Q: What does r2SCAN meta-GGA give for the (11-20) surface of Mn6CN2 in P-31m (9.4 Å film)?
A: The net magnetization is 1.97 μB/atom.

Q: What does DFT-LDA give for platinum-site gallium (Ga_Pt) in a sheet of PtSe2 (1 out of 12)?
A: The E_vac − E_F is 5.99 eV.

Task: estimate the DFT (PBEsol) result for rhombohedral GaBSb2 in R3m.
Answer: unit-cell edge length a 3.994 Å and length of lattice vector c 19.98 Å

Q: What does HISS give for a hexagonal ZrCu3(0001) slab in P63/mmc (8.4-Å-thick slab)?
A: The E_vac − E_F is 4.11 eV.